{"compound": "diamond cubic silicon", "space_group": "Fd-3m", "system": "substitutional zinc dopant, charge -2", "method": "r²SCAN", "remark": "such values missed their lab check; one k-point can split like atoms by about 0.3 eV; the frozen core may make Si's shifts 10 to 20% too large", "initial-state Si 2p binding-energy shift from the perfect crystal (mean over 4 atoms 2.3 Å from the defect's centre) [eV]": -1.26, "initial-state Si 2p binding-energy shift from the perfect crystal (mean over 11 atoms 3.8 Å from the defect's centre) [eV]": -0.65}
{"compound": "low quartz (silica)", "system": "germanium-vacancy pair (Ge_{Si}–V_{O}), charge +2", "method": "r²SCAN", "remark": "such values missed their lab check; an unsure alignment", "initial-state Si 2p binding-energy shift from the perfect crystal (one atom 3.3 Å from the defect's centre) [eV]": 1.35, "initial-state O 1s binding-energy shift from the perfect crystal (one atom 3.5 Å from the defect's centre) [eV]": 2.77, "initial-state Si 2p binding-energy shift from the perfect crystal (one atom 3.8 Å from the defect's centre) [eV]": 1.42, "initial-state O 1s binding-energy shift from the perfect crystal (one atom 4.2 Å from the defect's centre) [eV]": 3.90, "initial-state Si 2p binding-energy shift from the perfect crystal (one atom 4.3 Å from the defect's centre) [eV]": 1.73, "initial-state O 1s binding-energy shift from the perfect crystal (one atom 4.8 Å from the defect's centre) [eV]": 1.64}
{"compound": "sinoite (disilicon dinitride oxide)", "system": "phosphorus-for-silicon substitution, charge +1", "method": "r²SCAN", "remark": "such values missed their lab check; the frozen core may make Si's shifts 10 to 20% too large", "initial-state Si 2p binding-energy shift from the perfect crystal (mean over 2 atoms 2.9 Å from the defect's centre) [eV]": 0.89, "initial-state Si 2p binding-energy shift from the perfect crystal (mean over 4 atoms 3.0 Å from the defect's centre) [eV]": 0.89, "initial-state Si 2p binding-energy shift from the perfect crystal (one atom 3.2 Å from the defect's centre) [eV]": 0.98}
{"compound": "4H-SiC", "space_group": "P63mc", "system": "Cl on C's site next to interstitial H, 4H polytype, charge 0, on the C site with 4 Si at 1.88 to 1.90 Å", "method": "r²SCAN", "remark": "such values missed their lab check; the frozen core may make Si's shifts 10 to 20% too large", "initial-state Si 2p binding-energy shift from the perfect crystal (one atom 0.5 Å from the defect's centre) [eV]": 0.12, "initial-state Si 2p binding-energy shift from the perfect crystal (mean over 3 atoms 3.1 Å from the defect's centre) [eV]": 0.10, "initial-state Si 2p binding-energy shift from the perfect crystal (one atom 3.4 Å from the defect's centre, the lower in value of 2 sorts there) [eV]": 0.94, "initial-state Si 2p binding-energy shift from the perfect crystal (one atom 3.4 Å from the defect's centre, the higher in value of 2 sorts there) [eV]": 1.00, "initial-state Si 2p binding-energy shift from the perfect crystal (one atom 3.8 Å from the defect's centre) [eV]": -0.60}